DFT results

Ru2Al3 (space group No. 139), oxygen at an interstitial site adjacent to an aluminum vacancy defect, vacant Al 2a site by RPBE (remark: not checked against measurements; a lower pair with a displaced host atom isn't counted; only metastable, as the same atoms are lower as a pair) → formation energy above that of the most favorable O site, at the Ru-rich extreme where the formation energy of a native defect falls to zero 1.84 eV, formation energy above that of the most favorable O site, at the Al-rich extreme where the formation energy of a native defect falls to zero 4.79 eV, defect formation energy relative to the lowest-energy O site, with chemical potentials halfway between their extremes 3.06 eV
ScAl (space group No. 221), oxygen at an interstitial site adjacent to an aluminum vacancy defect by r2SCAN meta-GGA (remark: not checked against measurements) → formation energy above that of the most favorable O site, at the Sc-rich extreme where the formation energy of a native defect falls to zero 0.00 eV, formation energy above that of the most favorable O site, at the Al-rich extreme where the formation energy of a native defect falls to zero 0.84 eV, defect formation energy relative to the lowest-energy O site, with chemical potentials halfway between their extremes 0.37 eV